{"compound": "NaZrS2", "space_group": "#194", "method": "PBE", "V/N [Å3/atom]": 20}
{"compound": "V2Ga4Ge", "space_group": "#127", "method": "r2SCAN+rVV10", "V/N [Å3/atom]": 15}